First-principles data

Calculations on MoNbS2Se2 (space group Amm2) with HSE03 yield a density of states within about 0.4 eV of the Fermi level of 0.423 states/eV per atom.
Calculations on Zr4CN3 (space group R-3m) with PET-MAD-S 1.6 (machine-learned potential) (remark: without LO-TO splitting) yield a highest zone-center phonon of 560 cm-1.
With SOGGA, we obtain for Pt2Te (space group P6_3/mmc) a density of states within about 0.2 eV of the Fermi level of 0.454 states/eV per atom.
Calculations on 15R-ZnS (space group R3m) (-4.5% uniaxial strain along [1-100], other dimensions held) with MS0 yield a computed smallest direct gap of 2.825 eV. In the lab, unstrained ZnS (zincblende, F-43m) shows a band gap of 3.7 eV (300 K).